First-principles data

At the r2SCAN meta-GGA level, Na on Mg's site next to a vacancy of O in MgO in Fm-3m (in its lowest form at each charge) (remark: not checked against measurements) shows a lowest principal value of the elastic dipole (positive if it expands the crystal) (charge +1, Fermi level at the valence band top) of 5.4 eV, a middle principal value of the elastic dipole (positive if it expands the crystal) (charge +1, Fermi level at the valence band top) of 10.0 eV and a highest principal value of the elastic dipole (positive if it expands the crystal) (charge +1, Fermi level at the valence band top) of 10.0 eV.
At the HISS level, the Li_Ga defect in monoclinic gallium sesquioxide (on the Ga site with 4 O neighbours at a mean 1.84 Å, net spin 2 μB at charge 0 and 1 μB at charge -1) (remark: from an extrapolated curve; such barriers missed their lab check, and real ones can be far lower) shows a classical capture barrier from the configuration-coordinate curves (electron capture at charge 0) of 0.60 eV.
At the RPBE on rescaled rev-vdW-DF2 geometries level, substitutional B at a top-layer Ni site of the Ni-terminated δ-Ni₂Si(100) surface (axes b < a < c) (remark: the same calculation in rev-vdW-DF2 missed its lab check on pure metals; the clean slab may be magnetic) shows a substitution energy (B taken from gaseous BH3 minus 3/2 H2, Ni returned to ferromagnetic solid Ni) of 0.07 eV.
At the PBEsol + Boltzmann transport with a constant relaxation time level, ZrPtGa in P-62c, hexagonal (r2SCAN structure) (remark: the same calculation in r2SCAN missed its lab check on Hall coefficients for a constant mean free path; so anisotropic that a polycrystal's value can lie far from the mean) shows an ordinary weak-field Hall coefficient at 295 K (negative if electron-like) (field along a) of -9.52 ×10⁻¹⁰ m³/C, an ordinary weak-field Hall coefficient at 295 K (negative if electron-like) (field along c) of 0.724 ×10⁻¹⁰ m³/C and an ordinary weak-field Hall coefficient at 295 K (negative if electron-like) (averaged over directions) of -6.10 ×10⁻¹⁰ m³/C.
According to RPBE//r2SCAN+rVV10, the reaction Ga* + 3 F* + Sn(acac)2(g) → Ga vacancy + GaF2(acac)(g) + SnF(acac)(g) at a top Ga atom (originally bonded to 5 F) on amorphous GaF₃ model (1.39 nm² cell) (remark: r2SCAN+rVV10 missed its lab check on which materials etch; one site of one small amorphous model) has an overall reaction energy per atom removed of 0.39 eV.
According to ωB97M-V//r2SCAN+rVV10, the reaction C-H* + RuO4 → C-(RuO4·H)* at a full inhibitor layer of butyltrihydroxysilane (bound by Si(nBu)(OH)3 → SiC4H11O3* + H*; 2.8 per nm²) on SiOCH, modeled as methylated amorphous SiO₂ with 2.8 Si-CH₃ and 1.4 OH per nm² (1.45 nm² cell) (remark: not checked against measurements; one patch of a glass that a learned potential made; the slab may have a lower form) has a reaction energy (from the separated reactants to the adsorbed products) of -2.04 eV.
At the r2SCAN meta-GGA level, the Fᵢ defect in α-wolfram (in the lowest form on its migration path) (remark: the same calculation in PBEsol missed its lab check) shows a relaxation volume of 11.1 Å³.
According to r2SCAN+rVV10//rev-vdW-DF2, the (010) surface of Rh2Si in Pnma (axes: 5.5 × 3.9 × 7.4 Å) (remark: not checked against measurements) has a work function of 4.90 eV.
According to r2SCAN+rVV10, an As dangling bond, one As, one Ga and one In backbond, near the Al₂O₃/In₀.₅Ga₀.₅As(001) interface with As-terminated In₀.₅Ga₀.₅As (1.4 Å into the In0.5Ga0.5As from interface 2, the lower As-terminated (001) face of In0.5Ga0.5As against Al2O3, total charge 0, reaction: among the atoms of As• + HF, a step that breaks As-H and forms As-H) (remark: one path at one site in one model; the products have a lower arrangement; not checked against measurements) has a reaction energy (final less initial state) of -0.10 eV.
At the r2SCAN+rVV10 level, the reaction N-H* + SiH3(NSi2H6) → N-SiH2(NSi2H6)* + H2 (first ligand exchange) on β-Si₃N₄(0001) terminated with 6.0 NH₂ and 6.0 NH groups per nm² (1.50 nm² cell) (remark: not checked against measurements; includes a rearrangement after desorption) shows a desorption energy of the gaseous product of -0.09 eV.
According to r2SCAN + Boltzmann transport with a constant relaxation time, 211 MAX phase Ti₂AlC (r2SCAN structure) (remark: this method missed its lab check on Hall coefficients for a constant mean free path; so anisotropic that a polycrystal's value can lie far from the mean) has an ordinary weak-field Hall coefficient at 295 K (negative if electron-like) (field along a) of -6.62 ×10⁻¹⁰ m³/C, an ordinary weak-field Hall coefficient at 295 K (negative if electron-like) (field along c) of 1.10 ×10⁻¹⁰ m³/C and an ordinary weak-field Hall coefficient at 295 K (negative if electron-like) (averaged over directions) of -4.04 ×10⁻¹⁰ m³/C.
According to HSE06 hybrid DFT, Ge_Si-Hᵢ in diamond cubic elemental silicon in Fd-3m, cubic (charge 0, spin 1/2, about C3v symmetry, nucleus: Si with 4 Si at 2.35 to 2.36 Å, 5.75 Å from the atom with the most spin, mean of 3 alike) (remark: this charge is never the stable one; probably depends on the cell's size; the isotropic part lacks core polarization) has a principal ²⁹Si hyperfine value (smallest in size) of -8.28 MHz, a principal ²⁹Si hyperfine value (middle in size) of -8.39 MHz and a principal ²⁹Si hyperfine value (largest in size) of -9.05 MHz.
At the r2SCAN+rVV10 level, a single W adatom on Ru(0001) with Ni in a quarter of its top layer (remark: the added element's arrangement is assumed) shows a distance to the nearest Ru atom (at the easiest hop's saddle) of 2.22 Å, a height above the clean surface's outermost atom (at the easiest hop's saddle) of 1.54 Å, a Bader charge (at the easiest hop's saddle) of 0.51 e and a magnitude of its Hirshfeld spin moment (at the easiest hop's saddle) of 0.00 μB.
According to r2SCAN meta-GGA, a Ga atom (neighbours O at 1.84, 1.85, 1.86 and 1.88 Å; nearest metal Ga at 2.87 Å; 2.15 Å from the defect) at an O vacancy (charge +2; the missing O was bonded to 4 Ga; nearest metals Ga at 2.1 Å, Ga at 2.1 Å, Ga at 2.1 Å, Ga at 2.2 Å and Ga at 3.3 Å) in amorphous In-Ga oxide (In:Ga = 1:2) (remark: not checked against measurements; a learned potential made the glass; without the cell's charged background, about 0.2 eV higher per unit of positive charge; with the core hole its sign may differ) has an initial-state Ga 1s binding-energy shift (relative to its element's mean in the defect-free film) of 0.64 eV and an initial-state Ga 1s binding-energy shift (relative to the same atom without the defect) of 0.58 eV.
At the harmonic transition-state theory on optB88-vdW//rev-vdW-DF2 level, the reaction Al(EtCp)Cl* → AlCl* + (EtCp)* on Al-terminated RuAl(100) (remark: the same calculation in rev-vdW-DF2 missed its lab check on barriers; no saddle, and the path may rise further) shows a log10 of the forward rate constant in s⁻¹ (200 °C) of 9.7, a log10 of the forward rate constant in s⁻¹ (300 °C) of 10.2, a log10 of the forward rate constant in s⁻¹ (400 °C) of 10.4 and a log10 of the backward rate constant in s⁻¹ (300 °C, per site at unit coverages) of 10.3.
According to r2SCAN+rVV10, wurtzite AlN with Sc on 33.3% of the cation sites ((0001) film at -1% biaxial strain, one quasi-random Al32Sc16N48 cell) has a mean Bader charge of Al of 2.49 e, a mean Bader charge of Sc of 1.88 e and a mean Bader charge of N of -2.29 e.
According to r2SCAN ΔSCF on r2SCAN+rVV10 geometries, a Br atom (bonded to 3 Cu of the surface; one of 2 alike) of reacted Br2 (split into 2 × Br (on Cu)) on bare Cu(111) (coverage 1.14 per nm²) (remark: not checked against measurements; other products may be lower) has a core-level Br 3d5/2 binding-energy shift (relative to Br bonded to Br in gaseous Br2, after adding the adsorbate-free surface's work function) of -3.91 eV, an initial-state part of the Br 3d5/2 shift (relative to Br bonded to Br in gaseous Br2, after adding the adsorbate-free surface's work function) of -0.64 eV and a final-state (screening) part of the Br 3d5/2 shift (relative to Br bonded to Br in gaseous Br2, after adding the adsorbate-free surface's work function) of -3.27 eV.
According to RPBE//PBE0-D3(BJ), the gas-phase reaction Ti(CH3)2Cp2 → Ti(CH2)Cp2 + CH4 (remark: not checked against measurements) has a reaction enthalpy at 298 K of 41.4 kJ/mol.
At the r2SCAN with HSE06 band edges level, the P_O defect in macedonite (lead(II) titanate) (on the 1b site with 1 Ti neighbours at a mean 1.76 Å, with the pure elements as reservoirs) (remark: an unsure finite-size correction; a lower state may be missing; not checked against measurements) shows a formation energy with Fermi level in mid gap of 5.20 eV and a most stable charge with Fermi level in mid gap of 7 e.
According to r2SCAN on r2SCAN+rVV10 geometries, a surface Al atom (bonded to 3 O, and to Ru of the adsorbate; 0.5 Å above the adsorbate-free surface's top heavy atom) beside intact adsorbed RuCp2 on Al₂O₃(0001) (α phase, clean surface) (coverage 0.73 per nm²) has a Bader charge of Al (ground state) of 2.41 e and a Bader charge of Al (with the core hole, counting its charge) of 2.46 e.
At the HSE06 on r2SCAN geometries level, an In atom (bonded to 5 O; 3.90 Å from the defect) at an O vacancy holding two H (charge 0; as two H on metals; the missing O was bonded to 3 Zn; nearest metals Zn at 1.6 Å, Zn at 2.1 Å, Zn at 2.3 Å, Zn at 3.1 Å and In at 3.7 Å) in non-crystalline InGaZnO₄ formed by cooling at 270 kelvin per picosecond (remark: such values missed their lab check, which had only other elements; a learned potential made the glass) shows a quadrupole coupling C_Q of ¹¹⁵In of -245 MHz.
According to RPBE//rev-vdW-DF2, the reaction SiH2OC(CH3)(CHC(CH3)(O))* → SiHOC(CH3)(CHC(CH3)(O))* + H* on Ni(111) (remark: not checked against measurements) has a reaction energy (each species adsorbed separately) of -0.41 eV.
According to DFT (PBEsol), the polar o-phase of Hf₀.₅Zr₀.₅O₂ (Pca2₁) ((001) film at -3% biaxial strain, one quasi-random Hf16Zr16O64 cell, single domain, axis 1 the long one and 3 along the polarization as counted from fluorite) (remark: not checked against measurements) has a piezoelectric constant e31 of -0.63 C/m², a piezoelectric constant e32 of -1.77 C/m², a piezoelectric constant e15 of 0.03 C/m² and a piezoelectric constant e24 of 0.92 C/m².
According to rev-vdW-DF2, O absorbed interstitially just beneath the IrAl(110) surface with Al/Ir termination (the most weakly bound atom of an adsorbed layer of 5.9 O atoms/nm² (3 per cell), with the others left on the surface, most stable site up to 2.15 Å deep) (remark: metastable, as a structure with another adatom moved lies lower) has a largest displacement of a host atom (in the cell, from all its O atoms together) of 0.58 Å and a strain energy of the host lattice (in the cell, from all its O atoms together) of 2.37 eV.
At the r2SCAN ΔSCF level, V_S-V_W in tungstenite (tungsten(IV) sulfide) in P6₃/mmc, hexagonal (2H polytype, at the measured lattice, charge 0, atom: S with 2 W at 2.35 to 2.37 Å and 1 S at 3.04 Å, 2.5 Å from the defect) (remark: such values missed their lab check, which had only other elements) shows a core-level S 2p binding-energy shift (relative to the perfect crystal) of -1.19 eV, an initial-state part of the S 2p shift (relative to the perfect crystal) of -0.89 eV and a final-state (screening) part of the S 2p shift (relative to the perfect crystal) of -0.30 eV.
At the ωB97M-V//ωB97X-D3(BJ) level, the gas-phase dissociation MgBr(NH2)⁺ → MgBr + NH2⁺ (remark: not checked against measurements) shows a dissociation energy at 0 K of 5.78 eV.
According to r2SCAN + spin-orbit coupling, Rb2Au3Tl in Pmma (r2SCAN structure, axes a < b < c) has a product ρλ of resistivity and mean free path (constant mean free path, along a) of 96.0 ×10⁻¹⁶ Ω m², a product ρλ of resistivity and mean free path (constant mean free path, along b) of 137 ×10⁻¹⁶ Ω m², a product ρλ of resistivity and mean free path (constant mean free path, along c) of 147 ×10⁻¹⁶ Ω m² and a product ρλ of resistivity and mean free path (constant mean free path, from the conductivity's mean over directions) of 122 ×10⁻¹⁶ Ω m².
According to CCSD(T)//ωB97X-D3(BJ), the gas-phase addition of BCl₃ to MoO₂F₂ to form MoO(BCl₂O)ClF₂ (remark: not checked against measurements) has a reaction enthalpy at 298 K of -65.3 kJ/mol.
According to LAK ΔSCF on r2SCAN geometries, an O atom (neighbours Ga at 1.88 Å (which has 4 O), Zn at 1.97 Å (4 O), Zn at 2.08 Å (4 O), In at 2.18 Å (6 O)) in amorphous In-Ga-Zn-O (In:Ga:Zn = 4:2:3) (defect-free, quenched sample 5) (remark: not checked against measurements; a learned potential made the glass) has a core-level O 1s binding-energy shift (relative to its element's mean in the defect-free film) of 0.36 eV.
According to r2SCAN-D4//ωB97X-D3(BJ), electron-impact ion-pair formation of Ni⁺ and Br⁻ from gas-phase NiBr (remark: not checked against measurements) has a thermochemical threshold energy at 0 K of 8.29 eV.
At the rev-vdW-DF2 level, the reaction H2* + Cl* → HCl* + H* on Si-terminated C49-TiSi2(021) (axes a < c < b) (remark: not checked against measurements) shows a reaction energy (each species adsorbed separately) of 0.89 eV.
At the HSE06 hybrid DFT level, the (N_Se)_2 complex on adjacent sites across the thickness of a free-standing 2H-WSe₂ single layer shows a most stable charge with Fermi level in mid gap of 0.00 e, a highest stable charge of 0.00 e and a lowest stable charge of -2 e.